First-principles data

Compound & Case & Theory & Remark & Result \\
\hline
CH3CH(CH3)CH3 adsorbed on Ru(10-11) & - & rev-vdW-DF2 & this method missed its lab check & adsorption energy, with more negative values meaning stronger binding -0.56 eV; ΔE$_{form}$ (ref. CH$_4$(g) and H$_2$(g)) 1.33 eV \\
Nb(NMe2)5 adsorbed on hydroxylated α-Al2O3(0001), with 15.3 bridging OH per nm² & coverage 0.73 per nm², intact & RPBE-D3//r²SCAN+rVV10 & not checked against measurements & E$_{ad}$ (negative values indicate attraction to the surface) -0.94 eV \\
atomic I adsorbed on Al-terminated θ-CuAl2(001) & - & RPBE//rev-vdW-DF2 & the same calculation in rev-vdW-DF2 missed its lab check & adsorption energy, with more negative values meaning stronger binding -2.38 eV; ΔE$_{form}$ (ref. HI(g) and H$_2$(g)) -1.35 eV \\
W(NtBu)2(NMe2)2 adsorbed on bare TiN(100) & not dissociated, surface concentration 0.56E14 cm-2 & r²SCAN+rVV10 & this method missed its lab check & E$_{ad}$ (negative values indicate attraction to the surface) -3.22 eV \\
atomic H adsorbed on α-cristobalite SiO2(101) with 4.9 OCH3 per nm² & adsorbate surface density 0.61 × 10¹⁸ m⁻² & r²SCAN+rVV10 & not checked against measurements; at best metastable, as a reacted form is lower in r2SCAN+rVV10 & E$_{ad}$ (negative values indicate attraction to the surface) -0.09 eV; adsorption energy using one-half the total energy of free H$_2$ as the zero 2.25 eV \\
CoCp(CO)2 adsorbed on bare CoSi2(111), ending in a Si-Co-Si trilayer & not dissociated, surface concentration 0.91E14 cm-2 & rev-vdW-DF2 & not checked against measurements; partly dissociated, with a bond stretched by over 18% & E$_{ad}$ (negative values indicate attraction to the surface) -1.56 eV \\
AlCl3 on am-HfO2 with a surface OH concentration of 6.7×10¹⁴ cm⁻² & coverage 0.84 per nm², intact & RPA+rSE@PBEsol//r²SCAN+rVV10 & not checked against measurements; one small patch, and a learned potential made the glass; counts from the monomer, though the vapour can be largely dimers; a bond of the surface opens & E$_{ad}$ (negative values indicate attraction to the surface) -2.81 eV \\
Hf(OtBu)4 adsorbed on β-Si3N4(0001) with 6.0 NH2 and 6.0 NH per nm² & not dissociated, surface concentration 0.67E14 cm-2 & ωB97M-V//r²SCAN+rVV10 & not checked against measurements & E$_{ad}$ (negative values indicate attraction to the surface) -1.05 eV \\
Al(CH$_3$CH(CH$_2$)CH$_3$)2Cl surface species on the (Al,Ni)-terminated NiAl(110) facet & - & RPBE//rev-vdW-DF2 & the same calculation in rev-vdW-DF2 missed its lab check & adsorption energy, with more negative values meaning stronger binding 0.09 eV; ΔE$_{form}$ (ref. Al(s), CH$_4$(g), HCl(g), H$_2$(g)) 5.34 eV \\
SiH(NMe2)3 adsorbed on Si0.5Ge0.5(100)-(2×1), with one H on each dimer atom & not dissociated, surface concentration 0.82E14 cm-2 & RPBE-D3//r²SCAN+rVV10 & not checked against measurements; one random arrangement of the alloy & E$_{ad}$ (negative values indicate attraction to the surface) -0.53 eV \\
Si(OEt)4 adsorbed on bare Ir(111) & not dissociated, surface concentration 0.98E14 cm-2 & rev-vdW-DF2 & the same calculation in r2SCAN+rVV10 missed its lab check & E$_{ad}$ (negative values indicate attraction to the surface) -1.25 eV \\
iPr-dad adsorbed on Co/Si-terminated CoSi(100) & iPr-dad: 1,4-diisopropyl-1,4-diazabutadiene & r²SCAN+rVV10//rev-vdW-DF2 & the same calculation in rev-vdW-DF2 missed its lab check; the energy of spin polarization is rev-vdW-DF2's; the slab's lower magnetic state isn't used & adsorption energy, with more negative values meaning stronger binding -3.16 eV; E$_{form}$ (ref. CH$_4$(g), NH$_3$(g), H$_2$(g)) 6.24 eV \\
MoF$_6$ on the bare (001) surface of TiSi$_2$ in the C54 structure & not dissociated, surface concentration 0.64E14 cm-2 & optB88-vdW & not checked against measurements; partly dissociated, with a bond stretched by over 18%; the thin slab distorts; the surface is metastable, as it has a lower form; at best metastable, as a reacted form is lower in r2SCAN+rVV10; a bond of the surface opens & E$_{ad}$ (negative values indicate attraction to the surface) -3.75 eV \\
H-capped diamond(111) (one H on every first-layer C) with adsorbed HfCl$_4$ & not dissociated, surface concentration 1.14E14 cm-2 & HSE06-D3//r²SCAN+rVV10 & not checked against measurements & E$_{ad}$ (negative values indicate attraction to the surface) -0.51 eV \\
CH$_2$CCHCCH adsorbed on the Mo(111) surface & - & optB88-vdW//rev-vdW-DF2 & the same calculation in rev-vdW-DF2 missed its lab check & adsorption energy, with more negative values meaning stronger binding -4.93 eV; ΔE$_{form}$ (ref. CH$_4$(g) and H$_2$(g)) 4.30 eV \\
CH$_3$CHNCH$_3$(ads) on RuAl(100) with Al termination & - & r²SCAN+rVV10//rev-vdW-DF2 & the same calculation in rev-vdW-DF2 missed its lab check & adsorption energy, with more negative values meaning stronger binding -1.33 eV; E$_{form}$ (ref. CH$_4$(g), NH$_3$(g), H$_2$(g)) 2.57 eV \\
atomic F adsorbed on Rh(111) precovered with 4.0 I per nm² & 1.01 nm² cell & rev-vdW-DF2 & this method missed its lab check on clean surfaces & adsorption energy, with more negative values meaning stronger binding -3.81 eV; weakening of adsorption relative to the clean surface (positive if weaker) -0.04 eV \\
NH$_3$ on bare silicon(111), (2×2) with adatoms and rest atoms & not dissociated, surface concentration 0.65E14 cm-2 & ωB97M-V//r²SCAN+rVV10 & the same calculation in r2SCAN+rVV10 missed its lab check & E$_{ad}$ (negative values indicate attraction to the surface) -1.02 eV \\
trimethyl(pyrrolidino)silane adsorbed on hydroxylated monoclinic ZrO2(-111), with 4.5 bridging OH per nm² & coverage 0.75 per nm², intact & rev-vdW-DF2//r²SCAN+rVV10 & not checked against measurements & E$_{ad}$ (negative values indicate attraction to the surface) -0.87 eV \\
SiH4 adsorbed on Ni/Si-terminated NiSi(111) precovered with 1.9 (Cp) per nm² & 1.54 nm² cell & optB88-vdW//rev-vdW-DF2 & the same calculation in rev-vdW-DF2 missed its lab check on clean surfaces & adsorption energy, with more negative values meaning stronger binding -0.39 eV \\